Computed values

[WO₂(C₃H₃O₄)(OH)(H₂O)](aq), octahedral, singlet, ligand bound by 2 carboxyl O, protonated at carboxyl O; ligand, in any protonation state: malonate by B3LYP-D4/C-PCM with 12 explicit outer waters -> mean bond length from W to the ligand's carboxyl O 2.149 Å, mean bond length from W to oxo 1.740 Å, mean bond length from W to hydroxide 1.893 Å, mean bond length from W to water 2.221 Å, number of hydrogen bonds donated to the outer waters 4, number of hydrogen bonds accepted from the outer waters 4
[WO₂(C₂H₃O₂)(OH)₃]²⁻ anion in water, octahedral, singlet, ligand bound by 1 carboxyl O; ligand, in any protonation state: acetate by B3LYP-D4/C-PCM with 12 explicit outer waters -> mean bond length from W to the ligand's carboxyl O 2.323 Å, mean bond length from W to oxo 1.759 Å, mean bond length from W to hydroxide 2.009 Å, number of hydrogen bonds donated to the outer waters 1, number of hydrogen bonds accepted from the outer waters 9